Calculated properties

[PBEsol on HSE06 geometries] monoclinic hafnia, Y-Li pair (Y_{Hf}–Liᵢ), charge -1, spin 1/2, about C1 symmetry, nucleus: Hf with 7 O at 2.06 to 2.27 Å and 1 Li at 2.44 Å, with the most spin (remark: this charge is never the stable one): net spin on the atom (in its Voronoi cell) = 0.229 electrons